Computed values

crystal & symmetry & system & method & E_vac − EF [eV] \\
\hline
AlNiRuTi(110) & P4mm, no. 99 & 4.3 Å film & PBEsol & 4.62 \\
Co2Pd(10-10) & P6_3/mmc, no. 194 & 14.5 Å film & PBE & 4.46 \\